α-aluminium oxide, complex formed by an interstitial Cu atom and a La substitutional on Al, charge +3, spin 1, about C1 symmetry, nucleus: O with 4 Al at 1.90 to 2.13 Å and 1 Cu at 1.92 Å, 1.92 Å from the atom with the most spin
functional: HSE06
isotropic ¹⁷O hyperfine coupling a: -19.6 MHz
axial ¹⁷O hyperfine coupling b (A∥ = a + 2b): -15.1 MHz
net spin on the atom (in its Voronoi cell): 0.160 electrons
net s spin on the atom (in its PAW sphere): 0.006 electrons
net p spin on the atom (in its PAW sphere): 0.141 electrons

monoclinic hafnium dioxide in P2_1/c, Tc substitutional on Hf, charge +1, spin 1, about C1 symmetry, nucleus: O with 1 Tc at 2.06 Å and 3 Hf at 2.17 to 2.28 Å, 2.06 Å from the atom with the most spin
functional: r²SCAN on HSE06 geometries
remark: in a test radical the isotropic part was over 25% off the all-electron value
isotropic ¹⁷O hyperfine coupling a: -3.87 MHz
axial ¹⁷O hyperfine coupling b (A∥ = a + 2b): -3.14 MHz